Q: What does rev-vdW-DF2 give for the (110) surface of chalcopyrite ZnSnP2 (I-42d) (8.0 Å film)?
A: The electron affinity (EA) is 4.67 eV.
In experiments on ZnSnP2 (chalcopyrite, I-42d), the electron affinity is 4.25 eV.